First-principles data

cubic (zinc-blende) ZnS(110) with H2S adsorbed two-thirds molecularly and one-third dissociatively as SH and H, at one molecule per surface Zn site, band of the S-H stretch of weakly hydrogen-bonded SH2 bonded to Zn (one mode per cell) at the reacting site after the step S-H* + HfCl4 → S-HfCl3* + HCl, lateral cell size 1.2 nm² / rev-vdW-DF2 (remark: the product may have lower forms) / harmonic wavenumber: 2315 cm-1